Simulation summary

When the reaction [C4H7O2]* + HfCl4 → Cl* + [C4H7O2]HfCl3 at a full inhibitor layer of butanoic acid (bound by nPrCOOH + OH* → C4H7O2* + H2O; 3.4 per nm²), less one molecule per cell, on amorphous SiO<sub>2</sub> with 4.1 OH/nm² (supercell area of 1.45 nm²) is calculated with ωB97M-V//r2SCAN+rVV10 (remark: not checked against measurements; one patch of a glass that a learned potential made; the separated products may be too high; the slab has a lower form), the reaction energy between isolated reactants and isolated products is 0.61 eV.
We ran RPBE//rev-vdW-DF2 on the splitting of surface-bound Ta(NH<sub>3</sub>)I<sub>2</sub> into surface-bound TaI<sub>2</sub> and NH<sub>3</sub> on the nitrogen-terminated (10-11) face of the epsilon phase of TaN (remark: this method puts whole depositions too far uphill) and found that its surface reaction energy ΔE, each adsorbate in its own cell is -0.14 eV.
We ran rev-vdW-DF2 on the surface reaction CH<sub>3</sub>CNCH(ads) + O(ads) → CH<sub>2</sub>CNCH(ads) + OH(ads) on Ir(111) (remark: not checked against measurements) and found that its surface reaction energy ΔE, each adsorbate in its own cell is 0.20 eV.
When the dissociation of SiCl<sub>3</sub>N(C(CH<sub>3</sub>)(NCH<sub>3</sub>))(CH<sub>3</sub>)* into Me-amd* and SiCl<sub>3</sub>* on Ni/Si-terminated NiSi(111) (Me-amd: N,N'-dimethylacetamidinate) is calculated with RPBE//rev-vdW-DF2 (remark: not checked against measurements; a lower, chelated state may have been missed), the surface reaction energy ΔE, each adsorbate in its own cell is -1.80 eV.
When CH<sub>3</sub>OH* → CH<sub>3</sub>* + OH* on Mo(110) precovered with 6.2 Br atoms/nm² (A = 1.12 nm²) is calculated with rev-vdW-DF2 (remark: not checked against measurements), the surface reaction energy ΔE, each adsorbate in its own cell is -1.37 eV.
When the reaction Ni(iPr-dad)2* → Ni(iPr-dad)* + iPr-dad* on Ni-terminated δ-Ni2Si(100) (axes b < a < c) (iPr-dad: 1,4-diisopropyl-1,4-diazabutadiene) is calculated with r2SCAN+rVV10//rev-vdW-DF2 (remark: this method puts whole depositions too far uphill; may include the slab's own magnetism), the surface reaction energy ΔE, each adsorbate in its own cell is -2.36 eV.
We ran HSE06-D3(BJ)//r2SCAN+rVV10 on the etch step (*N)SiF3 + H(g) → *N• + SiHF3(g) (H• breaking the last Si-N back bond, from the Si side; once the site has reacted with 2 HF) on amorphous Si3N4 with 4.3 F and 4.3 NH per nm² (at a site with one Si that starts bonded to F at 1.57, F at 1.58, F at 1.58 and N at 1.67 Å, whose 1.67 Å bond breaks, 1.16 nm² cell) (remark: not checked against measurements; its edge-sharing tetrahedra may be unusually reactive; one patch of a glass that a learned potential made; one site of one small amorphous model; the surface is metastable, as it has a lower form) and found that its ΔE<sub>rxn</sub> with reactants and products at infinite separation is 1.31 eV, its relative energy of the adsorbed product state (separated reactants = 0) is 0.89 eV and its E<sub>des</sub> of the gaseous product is 0.42 eV.
When the dissociation of SiH<sub>2</sub>I<sub>2</sub>* into SiH<sub>2</sub>I* and I* on the Si-terminated CoSi<sub>2</sub>(111) surface precovered with 16.1 Si atoms/nm² (A = 1.12 nm²) is calculated with RPBE//rev-vdW-DF2 (remark: not checked against measurements), the surface reaction energy ΔE, each adsorbate in its own cell is -0.95 eV.
We ran RPBE//rev-vdW-DF2 on cyclo[CH<sub>2</sub>CH<sub>2</sub>CH<sub>2</sub>CH<sub>2</sub>CH<sub>2</sub>CH<sub>2</sub>CH<sub>2</sub>CH]* → cyclo[CH<sub>2</sub>CH<sub>2</sub>CH<sub>2</sub>CH<sub>2</sub>CH<sub>2</sub>CH<sub>2</sub>CHCH]* + H* on Rh(111) (remark: not checked against measurements) and found that its surface reaction energy ΔE, each adsorbate in its own cell is -0.82 eV.
When the surface reaction CH<sub>2</sub>C(O)CHCO(ads) + O(ads) → CHC(O)CHCO(ads) + OH(ads) on Ru(10-11) is calculated with rev-vdW-DF2 (remark: not checked against measurements), the surface reaction energy ΔE, each adsorbate in its own cell is 0.73 eV.
We ran RPBE//rev-vdW-DF2 on the surface reaction CCCCC_ads → CCCC_ads + C<sub>ads</sub> at the Al/Sc-terminated (111) surface of Al<sub>3</sub>Sc (remark: not checked against measurements; an adsorbed atom has sunk below the surface) and found that its surface reaction energy ΔE, each adsorbate in its own cell is 0.14 eV.
We ran RPBE//rev-vdW-DF2 on the surface reaction WOF<sub>4</sub>(ads) + B(ads) → WOF<sub>3</sub>(ads) + BF(ads) on W(110) (remark: this method puts whole depositions too far uphill) and found that its surface reaction energy ΔE, each adsorbate in its own cell is -1.38 eV.
When the reaction MoF6 → MoF6* (between the inhibitors) at a full inhibitor layer of ethanol (bound by EtOH → C2H5O* + ½ H2; 6.7 per nm²) on clean TiN (100) facet (supercell area of 1.78 nm²) is calculated with optB88-vdW//r2SCAN+rVV10 (remark: not checked against measurements), the reaction energy to the adsorbed products, relative to the separated reactants is -1.82 eV.
We ran PBE0-D3(BJ) on r2SCAN+rVV10 geometries on the reaction Y-O + H2O → Y-OH + H-O of one molecule with one Y-O bond in amorphous Y2O3 (at one 2.27 Å bond picked for a low product and as typical, with the attacked Y bonded to 7 O, and the leaving O to 4 Y at angles of 93°, 123° and 133° to the bond) (remark: the same calculation in r2SCAN+rVV10 missed its lab check on reaction energies; a learned potential made the glass; other bonds change too; the search is unsure in glasses with a metal; the attacked bond doesn't fully break) and found that its energy of the product minus that of the free molecule plus the empty glass is -1.47 eV.
When the reaction Si-H + HF → Si-F + H2 of one molecule with one Si-H bond in hydrogenated amorphous silicon carbonitride (a-SiCN:H, 21 at.% H, Si<sub>46</sub>N<sub>32</sub>C<sub>26</sub>H<sub>28</sub> cell) (typical-bond average, N = 3) is calculated with rev-vdW-DF2 on r2SCAN+rVV10 geometries (remark: the same calculation in r2SCAN+rVV10 missed its lab check on reaction energies; the glass is a bond-switching model; this glass's gap and easiest reactions may be those of defects), the final-state energy relative to the free reactant molecule and pristine glass (by-product in the gas phase, negative if exoergic) is -1.41 eV.
When the reaction SiHCl2* → SiCl2* + H* (decomposition of an adsorbed fragment; the group's H moves to a surface Ge atom that is two bonds from its site, and its Si atom bonds to a surface Ge atom that is three or more bonds from its site) at the two atoms of one dimer (Ge-SiHCl2 and Ge-H) on otherwise adsorbate-free Si(001)-(2×1) capped by one monolayer of Ge (surface supercell of 2.36 nm²) is calculated with r2SCAN+rVV10 (remark: not checked against measurements; a bare dimer is flat rather than buckled in some state), the energy of reaction is 1.51 eV and the E<sub>rxn</sub> to the product, at the best site located is -0.40 eV.